Computed values

ScCo$_{3}$C in Cmcm, #63 | r2SCAN | largest atomic magnetic moment 2.01 μ_B | μ_0M_s 0.00 T | abs(P(E$_{F}$)) 0.0 % | energetic preference for ferromagnetism over the lowest-lying alternative ordering -84 meV per magnetic atom
Ti(SeO$_{3}$)$_{2}$ in P2$_{1}$, #4 | HSE06 | computed bandgap energy 4.17 eV
Na$_{3}$SrMnO$_{5}$ in P1, #1 | r2SCAN | largest atomic magnetic moment 1.64 μ_B | μ_0M_s 0.00 T | energetic preference for ferromagnetism over the lowest-lying alternative ordering -1 meV per magnetic atom
Mn2O3(OH) in Ima2 | r²SCAN+U | compression modulus 88 GPa
LiHf$_{2}$AsS$_{3}$ in P-1, #2 | r2SCAN | volumetric mass density 5.94 g/cm³ | energy relative to competing phases 24 meV per atom | crystal binding energy relative to isolated atoms 5.25 eV/atom
Cu11O6 in P-3m1 | HSE06 | E$_{g}$^HSE06 0.00 eV
YMgTl in F-43m, #216 | HSE06 with spin-orbit coupling | difference between the direct and fundamental band gaps (HSE06+SOC) 0.04 eV | HSE06 band gap reduction due to spin-orbit coupling 0.17 eV
Cs$_{2}$Ag$_{2}$ZrTe$_{4}$ in C222, #21 | r²SCAN+rVV10 | volumetric mass density 5.52 g/cm³ | energy relative to competing phases -42 meV per atom | crystal binding energy relative to isolated atoms 3.59 eV/atom
HgCoO$_{2}$ in Fdd2, #43 | r²SCAN+U | E$_{form}$ -0.78 eV/atom
K2SrWO5 in P4mm | r2SCAN | volumetric mass density 5.10 g/cm³ | energy relative to competing phases 169 meV per atom | crystal binding energy relative to isolated atoms 5.19 eV/atom
Ba2CdAs2 in Cmc21 | the RPA on formation and cohesion (on PBEsol's orbitals) | E$_{coh}$ (RPA) 3.11 eV/atom
MnScF$_{6}$ in C2/c, #15 | r²SCAN+U | volumetric mass density 2.38 g/cm³ | energy relative to competing phases 47 meV per atom